{"compound": "NZr", "space_group": "Fm-3m, #225", "system": "strained along the (110) plane normal, no lateral cell relaxation", "method": "r2SCAN meta-GGA", "remark": "past the first instability in r2SCAN", "length of the most stretched Zr–N bond at 18% tensile strain [angstrom]": 2.508, "length of the most stretched Zr–N bond at 21% tensile strain [angstrom]": 2.545, "length of the most stretched Zr–N bond at 24% tensile strain [angstrom]": 2.583, "length of the most stretched Zr–N bond at 27% tensile strain [angstrom]": 2.621, "length of the most stretched Zr–N bond at 30% tensile strain [angstrom]": 2.659, "length of the most stretched Zr–N bond at 33% tensile strain [angstrom]": 2.698}